Within r2SCAN molecular dynamics, the recoil ejection of SiH2 from the surface of Si(111), with one H on each top Si atom, then modified (added H: 3.5 per nm²) (kick along the outward normal to the group SiH2 as a whole, which has 2 Si-Si bonds to the surface and whose Si lies 0.94 Å below the highest atom, 1.15 nm² cell at 0 K) (remark: not checked against measurements) is found to have an outward kinetic energy left to the SiH2 once it has escaped (estimated after a recoil of 6.554 eV) of 0.26 eV and an outward kinetic energy left to the SiH2 once it has escaped (estimated after a recoil of 7.259 eV) of 1.14 eV.